First-principles data

MgO (magnesium monoxide) [Fm-3m], lithium–scandium complex (LiMg–ScMg), most stable configuration of each charge state; hybrid DFT (HSE06) (remark: the supercell may bias an open shell's anisotropy; not checked against measurements); change in charged-state formation energy at EF = VBM, q = +1, hydrostatic ΔV/V = +1.5% -69 meV; E_f(ε) − E_f(0) for charge state q = +1 with EF at the VBM, biaxial strain ε = +2% in the (001) plane, most favorable orientation -113 meV